Computed values

tetragonal In2AlSbAs2 (I-4m2, tetragonal), Al_{Sb}^0 defect, 30-atom supercell, -3% in-plane biaxial strain, (001)-oriented in the ordered crystal's frame, pure-element reservoirs by PBE (remark: doubtful) => formation energy 1.11 eV